First-principles data

Task: estimate the PBEsol result for CuZnAlSe₃ (Cm, No. 8).
Answer: bulk modulus B 70 GPa

Q: What does HISS give for A15 Mo₃Sn (-1.6% (110) biaxial strain)?
A: The near-Fermi-level density of states (DOS, window half-width ≈ 0.2 eV) is 0.454 states/eV per atom, the E_strain is 11.91 meV per atom and the average of the two in-plane principal stresses (tension taken as positive) is -7.492 GPa.

Task: estimate the optB88-vdW result for MgInAlSe₄ (I4̄, No. 82) (remark: doubtful: it includes the strain energy of another functional's geometry).
Answer: ΔHf -0.92 eV/atom

Task: estimate the HSE06 result for AgCu₂PS₄ (Pmn2₁, No. 31) (uniaxial [010] strain of +1.6%).
Answer: computed lowest direct band-gap energy E_dir 2.562 eV